{"formula": "NbWS4", "case": "two-dimensional crystal", "xc": "r²SCAN+SOC", "electron work function [eV]": 6.1}
{"formula": "TiZrPTe2", "case": "two-dimensional crystal", "xc": "LDA", "electron work function [eV]": 5.3}
{"formula": "Zr3SnS8", "case": "two-dimensional crystal", "xc": "WC", "remark": "doubtful", "electron work function [eV]": 6.6}
{"formula": "GeSc2S2Te2", "case": "two-dimensional crystal, biaxially strained in plane by -1%", "xc": "LDA", "remark": "doubtful", "electron work function [eV]": 5.7}
{"formula": "AlVSe4", "case": "sheet", "xc": "PBE", "electron work function [eV]": 5.4}
{"formula": "FeGa2S4", "case": "two-dimensional crystal, biaxially strained in plane by +1.5%", "xc": "PBE", "electron work function [eV]": 4.2}
{"formula": "NbSe2", "case": "sheet", "xc": "PBEsol", "electron work function [eV]": 5.6}
{"formula": "MoTiSe4", "case": "sheet", "xc": "HSE03", "remark": "doubtful: this k-mesh is coarse for a metal", "electron work function [eV]": 5.1}
{"formula": "HfNbSe4", "case": "two-dimensional crystal, ΔL/L0 = +1% along the in-plane direction orthogonal to a shortest lattice vector, other dimensions clamped", "xc": "PBEsol", "electron work function [eV]": 5.0}
{"formula": "GeInSbTe4", "case": "two-dimensional crystal", "xc": "PBE", "remark": "doubtful", "electron work function [eV]": 4.3}
{"formula": "Ge", "case": "sheet", "xc": "PBE", "electron work function [eV]": 4.7}
{"formula": "FeCoTe2", "case": "two-dimensional crystal", "xc": "r²SCAN", "remark": "doubtful", "electron work function [eV]": 4.1}
{"formula": "CuO", "case": "two-dimensional crystal", "xc": "MS2", "electron work function [eV]": 4.6}
{"formula": "Ge2PbC3", "case": "two-dimensional crystal, biaxially strained in plane by +1.2%", "xc": "PBEsol", "remark": "doubtful", "electron work function [eV]": 4.3}
{"formula": "ordered WS0.25Te1.75", "case": "two-dimensional crystal", "xc": "r²SCAN", "electron work function [eV]": 4.5}
{"formula": "HfSe2", "case": "two-dimensional crystal, with the lattice vectors of HfS2", "xc": "LDA", "electron work function [eV]": 5.3}